Computed values

## CoCu2Sr2O2S2 [I4/mmm, No. 139]
r2SCAN results
mass per unit volume: 5.38 g/cm3
energy relative to competing phases: 66 meV/atom
cohesive energy (E_coh): 4.64 eV/atom

## Ce2U4Co9B4 [P6/mmm]
r2SCAN results
average volume per atom: 13 Å3/atom

## BeMgK2F6 [Fm-3m, No. 225]
PBE results
average volume per atom: 12 Å3/atom

## CdZnBe2Te4 [I-42m]
r²SCAN+rVV10 results
energy relative to competing phases: 40 meV/atom

## FeCr2O4 [I41/amd]
r²SCAN+U results
current spin polarization along the optimal direction: 0.0 %
maximal altermagnetic spin-splitting energy: 0.00 eV
average altermagnetic spin splitting: 0.000 eV
E(lowest non-altermagnetic order) − E(lowest altermagnetic order): -6.6 meV per magnetic atom

## CuMnGe [P3m1, No. 156]
r2SCAN results
mass per unit volume: 6.55 g/cm3
cohesive energy (E_coh): 3.64 eV/atom
D(E_F): 0.195 per eV per atom

## CdMgTe2 [R3m, No. 160]
TASK results
computed TASK band gap indirectness (E_dir − E_g): 0.00 eV

## SnTi5S4 [R-3m, No. 166]
PBE results
G-modulus: 37 GPa
modulus of elasticity: 100 GPa

## AlKP2S6 [Fdd2, No. 43]
r2SCAN results
magnetization M: 0.0 Bohr magnetons per atom

## CdNa2O2 [Iba2, No. 45]
HSE06 results
computed E_g^dir: 2.29 eV

## Rh2TaIn [Fm-3m]
r2SCAN results
average volume per atom: 16 Å3/atom

## K3Tl3Cr2Se6 [P-62m]
PBE results
enthalpy of formation: -0.7 eV/atom